Simulation summary

Calculations on the reaction SiH3(NiPr2) → SiH3* + NiPr2* (dissociative adsorption) on O-precovered W(110) (0.5 ML, 3-fold hollows, 2×1 overlayer) (1.13 nm² cell) with transition-state theory on r²SCAN+rVV10 (remark: this method missed its lab check on barriers; a barrierless path may exist) yield a log10 of the rate constant in s⁻¹ from the adsorbed state at 100 °C of -7.9, a log10 of the rate constant in s⁻¹ from the adsorbed state at 200 °C of -3.4, a log10 of the rate constant in s⁻¹ from the adsorbed state at 300 °C of -0.6 and a log10 of the rate constant in s⁻¹ from the adsorbed state at 400 °C of 1.5. With transition-state theory on r²SCAN+rVV10, we obtain for the reaction Al-N-H* + TiCl4 → Al-N-TiCl3* + HCl (next cycle's ligand exchange; following N-H* + AlMe3 → N-AlMe2* + CH4 and then N-AlMe2* + NH3 → N-AlMe(NH2)* + CH4 and then N-AlMe(NH2)* + NH3 → N-Al(NH2)2* + CH4; the grafted Al is bonded to one N and two NH2 of the surface) on (0001) surface of β-Si3N4 covered with NH2 (6.0 nm⁻²) and NH (6.0 nm⁻²) (1.50 nm² cell) (remark: this method missed its lab check on barriers; the products lie above the transition state) a log10 of the rate constant (s⁻¹) for reaction from the adsorbed state at 100 °C of -2.7, a log10 of the rate constant (s⁻¹) for reaction from the adsorbed state at 200 °C of 0.6, a log10 of the rate constant (s⁻¹) for reaction from the adsorbed state at 300 °C of 2.7 and a log10 of the rate constant (s⁻¹) for reaction from the adsorbed state at 400 °C of 4.2. With transition-state theory on RPBE//r²SCAN+rVV10, we obtain for the etch step (*O)3Si(OH) + HF(g) + HF(g) → (*O)3SiF + HF(g) + H2O(g) (HF replacing OH, with a second HF as the proton's relay) on amorphous SiO2 with 1.4 free OH per nm² (at the Si that starts bonded to O at 1.62, O at 1.64, O at 1.64 and O at 1.66 Å, whose 1.62 Å bond breaks, 1.45 nm² cell) (remark: r2SCAN+rVV10 missed its lab check on barriers; one patch of a glass that a learned potential made; one site of one small amorphous model; other bonds change too; the surface is metastable, as it has a lower form) a log10 of the rate constant in s⁻¹ for reaction from the adsorbed state at 25 °C of -2.9, a log10 of the rate constant in s⁻¹ for reaction from the adsorbed state at 250 °C of 3.3 and a log10 of the rate constant in s⁻¹ for reaction from the adsorbed state at 600 °C of 6.5. With transition-state theory on RPBE//r²SCAN+rVV10, we obtain for the etch step (*Ge)(*GeH)2GeF + HF(g) + H2O(g) → (*GeH)2GeF2 + *GeH + H2O(g) (HF breaking the Ge-Ge back bond, with H2O as the proton's relay) on Ge(110), with one H on each top Ge atom (1.36 nm² cell) (remark: r2SCAN+rVV10 missed its lab check on barriers; a higher saddle may lie on the way; a lower path may exist) a log10 of the rate constant in s⁻¹ for reaction from the adsorbed state at 25 °C of -23.5, a log10 of the rate constant in s⁻¹ for reaction from the adsorbed state at 250 °C of -8.7 and a log10 of the rate constant in s⁻¹ for reaction from the adsorbed state at 600 °C of -0.9. With transition-state theory on RPBE//r²SCAN+rVV10, we obtain for the reaction GaCl3(g) → GaCl2* + Cl* (dissociative adsorption; GaCl2 goes to the Sb atom and Cl to the Ga atom) at two bonded surface atoms (bare Ga and bare Sb) on bare GaSb(110) (1.58 nm² cell) (remark: r2SCAN+rVV10 missed its lab check on barriers) a log10 of the rate constant in s⁻¹ from the adsorbed state at 400 °C of 8.1, a log10 of the rate constant in s⁻¹ from the adsorbed state at 550 °C of 9.0 and a log10 of the rate constant in s⁻¹ from the adsorbed state at 700 °C of 9.6. Calculations on the etch step (*Ge)2GeCl2 → the surface without it + GeCl2(g) (GeCl2 leaving; once the site has reacted with 1 HCl) on (2×1)-reconstructed Si0.5Ge0.5(100) surface with each dimer atom terminated by one chlorine atom (at the Ge that starts bonded to Cl at 2.17, Cl at 2.18, Ge at 2.45 and Ge at 2.46 Å, whose 2.45 Å bond breaks, whose 2.46 Å bond breaks, 1.22 nm² cell) with transition-state theory on HSE06-D3(BJ)//r²SCAN+rVV10 with a ωB97M-V cluster correction (remark: r2SCAN+rVV10 missed its lab check on barriers; includes the strain of a crowded layer; one random arrangement of the alloy; the products lie above the transition state) yield a log10 of the first-order rate constant (s⁻¹) for crossing the reaction barrier at 25 °C of -15.0, a log10 of the first-order rate constant (s⁻¹) for crossing the reaction barrier at 250 °C of -2.2 and a log10 of the first-order rate constant (s⁻¹) for crossing the reaction barrier at 600 °C of 4.6. With transition-state theory on r²SCAN+rVV10, we obtain for the reaction O-MoF5* + H2O → O-MoF4(OH)* + HF (co-reactant's ligand exchange; following O-H* + MoF6 → O-MoF5* + HF; the grafted Mo is bonded to one O and one OH of the surface) on amorphous InGaZnO4 with 6.9 OH per nm² (1.16 nm² cell) (remark: this method missed its lab check on barriers; a higher saddle may lie on the way; one patch of a glass that a learned potential made; the products lie above the transition state; the saddle may be that of another motion) a log10 of the rate constant in s⁻¹ from the adsorbed state at 400 °C of 8.0. Calculations on the reaction CBr4(g) → CBr3* + Br* (dissociative adsorption; CBr3 goes to the Sb atom and Br to the In atom) at two bonded surface atoms (bare In and bare Sb) on bare InSb(110) (1.80 nm² cell) with transition-state theory on HSE06-D3(BJ)//r²SCAN+rVV10 (remark: r2SCAN+rVV10 missed its lab check on barriers; its electronic state is in doubt; this method's largest rise lies between other states) yield a log10 k (s⁻¹) for barrier crossing starting from an intermediate, 300 °C of 7.8, a log10 k (s⁻¹) for barrier crossing starting from an intermediate, 400 °C of 8.5 and a log10 k (s⁻¹) for barrier crossing starting from an intermediate, 500 °C of 8.9. With transition-state theory on r²SCAN+rVV10, we obtain for the reaction InMe3 → InMe2* + Me* (dissociative adsorption) on bare wz-ZnO(10-10) surface (1.34 nm² cell) (remark: this method missed its lab check on barriers; a lower path may exist) a log10 of the rate constant in s⁻¹ from the adsorbed state at 100 °C of 4.3, a log10 of the rate constant in s⁻¹ from the adsorbed state at 200 °C of 5.9, a log10 of the rate constant in s⁻¹ from the adsorbed state at 300 °C of 7.0 and a log10 of the rate constant in s⁻¹ from the adsorbed state at 400 °C of 7.7. Calculations on the ligand transfer O* + MoF6 → O-MoF5* + F*, which hands F to a top Y atom (originally bonded to 5 O) on (111)-oriented bixbyite Y2O3 with a clean surface (1.94 nm² cell) with transition-state theory on RPBE//r²SCAN+rVV10 (remark: not checked against measurements; a higher saddle may lie on the way; the barrier may be largely the molecule's release from another site) yield a log10 of the rate constant (s⁻¹) from the adsorbed state at 150 °C of 3.4, a log10 of the rate constant (s⁻¹) from the adsorbed state at 250 °C of 5.3 and a log10 of the rate constant (s⁻¹) from the adsorbed state at 350 °C of 6.6. With transition-state theory on r²SCAN+rVV10, we obtain for the reaction N-H* + GaCl3 → N-GaCl2* + HCl (first ligand exchange) on (10-10)-oriented GaN functionalized with a single NH2 at every surface Ga site and a single H at every surface N site (0.99 nm² cell) (remark: this method missed its lab check on barriers; the products lie above the transition state) a log10 of the rate constant (s⁻¹) for reaction from the adsorbed state at 100 °C of 2.5, a log10 of the rate constant (s⁻¹) for reaction from the adsorbed state at 200 °C of 4.5, a log10 of the rate constant (s⁻¹) for reaction from the adsorbed state at 300 °C of 5.9 and a log10 of the rate constant (s⁻¹) for reaction from the adsorbed state at 400 °C of 6.8. Calculations on the reaction O-H* + TiI4 → O-TiI3* + HI (first ligand exchange) on monoclinic HfO2(-111) hydroxylated to 2.3 terminal OH/nm² and 2.3 bridging OH/nm² (1.31 nm² cell) with transition-state theory on HSE06-D3(BJ)//r²SCAN+rVV10 (remark: r2SCAN+rVV10 missed its lab check on barriers; a lower path may exist) yield a log₁₀ of the barrier-crossing rate constant (s⁻¹) from an intermediate at 100 °C of 0.8, a log₁₀ of the barrier-crossing rate constant (s⁻¹) from an intermediate at 200 °C of 3.4, a log₁₀ of the barrier-crossing rate constant (s⁻¹) from an intermediate at 300 °C of 5.1 and a log₁₀ of the barrier-crossing rate constant (s⁻¹) from an intermediate at 400 °C of 6.3. With transition-state theory on rev-vdW-DF2//r²SCAN+rVV10, we obtain for the etch step *Ta + *F → TaF(g) (the Ta is an adatom, and takes F from the terrace) on Ta(110) with 0.8 F per nm² on its terrace (1.23 nm² cell) (remark: not checked against measurements; a higher saddle may lie on the way; its electronic state is in doubt; the products lie above the transition state) a base-10 logarithm of the rate constant over the barrier, in s⁻¹, at 25 °C of 0.8, a base-10 logarithm of the rate constant over the barrier, in s⁻¹, at 250 °C of 6.1 and a base-10 logarithm of the rate constant over the barrier, in s⁻¹, at 600 °C of 8.9. With transition-state theory on RPBE//r²SCAN+rVV10, we obtain for the reaction N2H4 → NH2* + NH2* (dissociative adsorption) on adsorbate-free Ni(111) (0.83 nm² cell) (remark: r2SCAN+rVV10 missed its lab check on barriers) a log10 of the rate constant in s⁻¹ from the adsorbed state at 100 °C of 7.8, a log10 of the rate constant in s⁻¹ from the adsorbed state at 200 °C of 8.9, a log10 of the rate constant in s⁻¹ from the adsorbed state at 300 °C of 9.7 and a log10 of the rate constant in s⁻¹ from the adsorbed state at 400 °C of 10.2. Calculations on the ligand transfer F* + AlCl(CH3)2 → Cl* + AlF(CH3)2, which hands Cl to the added Zn atom (originally bonded to 5 F) on ZnF2(110) with a single extra ZnF2 formula unit (1.65 nm² cell) with transition-state theory on ωB97M-V//r²SCAN+rVV10 (remark: r2SCAN+rVV10 missed its lab check on barriers; a higher saddle may lie on the way; the products lie above the transition state) yield a log10 of the rate constant (s⁻¹) from the adsorbed state at 150 °C of 9.8, a log10 of the rate constant (s⁻¹) from the adsorbed state at 250 °C of 10.5 and a log10 of the rate constant (s⁻¹) from the adsorbed state at 350 °C of 11.0. Calculations on the etch step *RuOCl2 + *Cl → RuOCl3(g) (the Ru is an adatom, and takes Cl from the terrace) on Ru(10-10) bearing 1.1 terrace Cl per nm² (0.92 nm² cell) with transition-state theory on rev-vdW-DF2//r²SCAN+rVV10 (remark: not checked against measurements; its electronic state is in doubt; r2SCAN+rVV10's magnetism here may be an artefact; the products lie above the transition state) yield a base-10 logarithm of the rate constant over the barrier, in s⁻¹, at 25 °C of 3.7, a base-10 logarithm of the rate constant over the barrier, in s⁻¹, at 250 °C of 7.6 and a base-10 logarithm of the rate constant over the barrier, in s⁻¹, at 600 °C of 9.7. Calculations on the reaction SiH3* → SiH2* + H* (decomposition of an adsorbed fragment; the group's H moves to a surface In atom that is two bonds from its site, and its Si atom bonds to a surface As atom that is bonded to its site) at two bonded surface atoms (In-SiH3 and As-H) on otherwise clean InAs(110) surface (1.57 nm² cell) with transition-state theory on HSE06-D3(BJ)//r²SCAN+rVV10 (remark: r2SCAN+rVV10 missed its lab check on barriers) yield a log k (base 10, s⁻¹), 400 °C of 0.4, a log k (base 10, s⁻¹), 550 °C of 2.5 and a log k (base 10, s⁻¹), 700 °C of 3.9. With transition-state theory on HSE06-D3(BJ)//r²SCAN+rVV10, we obtain for the reaction Si-H* + InMe2(dmp) → Si-InMe(dmp)* + CH4 (ligand exchange on a hydrogen-ended surface; dmp = 3-dimethylaminopropyl) on (2×1) dimer reconstruction of silicon (100) bearing one chemisorbed hydrogen atom on each dimer atom (1.18 nm² cell) (remark: not checked against measurements) a log10 of the rate constant (s⁻¹) for reaction from the adsorbed state at 100 °C of -4.1, a log10 of the rate constant (s⁻¹) for reaction from the adsorbed state at 200 °C of -0.5, a log10 of the rate constant (s⁻¹) for reaction from the adsorbed state at 300 °C of 1.8 and a log10 of the rate constant (s⁻¹) for reaction from the adsorbed state at 400 °C of 3.4. With transition-state theory on rev-vdW-DF2//r²SCAN+rVV10, we obtain for the reaction F* + SiMe3* → SiMe3F (ligand's removal by a reducing agent's fragment; following SiMe3F → SiMe3* + F*; the grafted Si is bonded to three Cu of the surface) on bare Cu(111) (0.88 nm² cell) (remark: not checked against measurements) a log k (base 10, s⁻¹), 100 °C of 4.8, a log k (base 10, s⁻¹), 200 °C of 6.6, a log k (base 10, s⁻¹), 300 °C of 7.7 and a log k (base 10, s⁻¹), 400 °C of 8.6. With transition-state theory on r²SCAN+rVV10, we obtain for the reaction In (adatom) + Si (top layer) → In (top layer) + Si (adatom) (an adatom's exchange into the top layer) on clean Si(001)-2×1 at an in-plane strain of +3.0% (2.51 nm² cell) (remark: not checked against measurements; a bare dimer is flat rather than buckled in some state; a structure isn't fully relaxed; its electronic state is in doubt; on this stretched face a flat dimer may be lower) a log k (base 10, s⁻¹), 400 °C of 0.7, a log k (base 10, s⁻¹), 600 °C of 3.5, a log k (base 10, s⁻¹), 800 °C of 5.2 and a log k (base 10, s⁻¹), 1000 °C of 6.4. With transition-state theory on RPBE//r²SCAN+rVV10, we obtain for the reaction Pb (adatom) + Ge (top layer) → Pb (top layer) + Ge (adatom) (an adatom's exchange into the top layer) on clean Ge(001)-2×1 (2.56 nm² cell) (remark: not checked against measurements) a log k (base 10, s⁻¹), 300 °C of 1.6, a log k (base 10, s⁻¹), 400 °C of 3.2 and a log k (base 10, s⁻¹), 500 °C of 4.4. Calculations on the reaction O-AlEt2* + H2O → O-AlEt(OH)* + C2H6 (co-reactant's ligand exchange; following O-H* + AlEt3 → O-AlEt2* + C2H6; the grafted Al is bonded to one O and one OH of the surface) on amorphous Ta2O5 with 4.7×10¹⁴ OH/cm² (1.27 nm² cell) with transition-state theory on HSE06-D3(BJ)//r²SCAN+rVV10 (remark: r2SCAN+rVV10 missed its lab check on barriers; a lower path may exist; one patch of a glass that a learned potential made) yield a log10 of the rate constant in s⁻¹ from the adsorbed state at 300 °C of 4.5 and a log10 of the rate constant in s⁻¹ from the adsorbed state at 400 °C of 5.7. With transition-state theory on RPBE//r²SCAN+rVV10, we obtain for the reaction O-H* + (O)2MoCl3* → (O)3MoCl2* + HCl (later ligand exchange; following O-H* + MoCl5 → O-MoCl4* + HCl and then O-H* + O-MoCl4* → (O)2MoCl3* + HCl; the grafted Mo is bonded to two O and one OH of the surface) on hydroxylated α-Al2O3(0001), with 15.3 bridging OH per nm² (1.37 nm² cell) (remark: r2SCAN+rVV10 missed its lab check on barriers; a higher saddle may lie on the way) a log k (base 10, s⁻¹), 100 °C of 5.7, a log k (base 10, s⁻¹), 200 °C of 7.1, a log k (base 10, s⁻¹), 300 °C of 8.0 and a log k (base 10, s⁻¹), 400 °C of 8.7. Calculations on the etch step (*NH)2(*O)Si(OH) + H2O(g) + H2O(g) → (*NH)(*O)Si(OH)2 + *NH2 + H2O(g) (H2O breaking the Si-N back bond, with a second H2O as the proton's relay) on a-Si2N2O with coverages of 1.7 nm⁻² for NH2, 3.4 nm⁻² for OH and 3.4 nm⁻² for NH (at the Si that starts bonded to O at 1.62, O at 1.66, N at 1.70 and N at 1.73 Å, whose 1.73 Å bond breaks, 1.18 nm² cell) with transition-state theory on r²SCAN+rVV10 (remark: this method missed its lab check on barriers; its edge-sharing tetrahedra may be unusually reactive; one patch of a glass that a learned potential made; one site of one small amorphous model; the surface is metastable, as it has a lower form) yield a log10 of the rate constant in s⁻¹ for reaction from the adsorbed state at 25 °C of -10.1, a log10 of the rate constant in s⁻¹ for reaction from the adsorbed state at 250 °C of -1.1 and a log10 of the rate constant in s⁻¹ for reaction from the adsorbed state at 600 °C of 3.5.